Calculated properties

| compound | symmetry | system | functional | result | measured |
|---|---|---|---|---|---|
| SnS2 | P-6m2 | - | GW (G₀W₀@r²SCAN) | computed min. direct gap 1.417 eV; 50th-percentile optical transition energy 6.145 eV | SnS2 (CdI2 type (C6), P-3m1): smallest direct gap 2.88 eV (direct transition, optical absorption) |
| La₂SiO₅ (lanthanum oxyorthosilicate) | #15 | (001) in-plane biaxial strain of -3% | HSE12s | computed min. direct gap 5.837 eV | - |
| C₅H₅BrClN | #29 | - | HLE16 | computed min. direct gap 2.628 eV | - |
| HfAl₂F₈ | #12 | +2% (010) biaxial strain, out-of-plane dimension fixed | r²SCAN | computed min. direct gap 2.918 eV | - |